Simulation summary

Compound & Space group & Case & Functional & Remark & Result \\
\hline
KMnAlO4 & P2/m, monoclinic & - & r²SCAN + SOC & - & orbital moment μL of Mn for spins parallel to [0.32 0 1] -0.014 Bohr magnetons; Mn orbital moment for magnetization along the b axis -0.010 Bohr magnetons \\
LaCrSi2 & Cmcm, orthorhombic & - & r²SCAN + SOC & - & magnetocrystalline anisotropy constant 0.12 MJ/m³; magnetic anisotropy energy (MAE) 0.059 meV per magnetic atom \\
FeB-type LaSi & - & - & DFT (r2SCAN) & - & magnetic moment 0.00 μB per atom \\
BaAu4Bi2 & I4/mmm, tetragonal & - & r²SCAN+rVV10 & - & barium electric field gradient (Vzz) 0.39 ×10²¹ V/m²; barium electric field gradient (EFG) asymmetry parameter 0.00; absolute value of eQV_zz/h at the barium nucleus 2.25 MHz; highest ν_NQR(Ba) 1.13 MHz; gold electric field gradient (Vzz) -8.60 ×10²¹ V/m²; gold electric field gradient (EFG) asymmetry parameter 0.15 \\
La2NiIrGe4 & Amm2, orthorhombic & - & DFT (r2SCAN) & - & iridium electric field gradient (Vzz) -4.57 ×10²¹ V/m²; iridium electric field gradient (EFG) asymmetry parameter 0.83 \\
CH3CsN2O & P212121 & - & r²SCAN+rVV10 & - & √⟨u_a²⟩ of H at 298 K 0.183 Å; rms displacement u_rms of H along [010] at T = 298 K 0.207 Å; u_rms,∥c(H, 298 K) 0.186 Å \\
SrCa2O3 & P-3m1 & N on O's site, site 1b at 0 0 0.5, in the growth that favours it most & r²SCAN with HSE06 band edges & - & formation energy (EF = Eg/2) 1.22 eV \\
Rb2LiAlBi2 & Ibam, orthorhombic & - & r²SCAN + SOC & The undoped crystal's own electrons and holes change the coefficient by 10 μV/K or more up to 10¹⁸ per cm³ at 600 K and up to 10¹⁹ at 900 K, and the second set's often at heavier doping and lower temperature too. Those values hang on the gap, and on giving electrons and holes the same relaxation time. r2SCAN usually makes a gap too narrow. HSE06 gives these bands a gap of 0.55 eV & thermoelectric power of the undoped crystal parallel to the a axis at 600 K 55 uV/K; thermoelectric power of the undoped crystal parallel to the a axis at 900 K 77 uV/K; intrinsic c-axis thermopower at 600 K -38 uV/K \\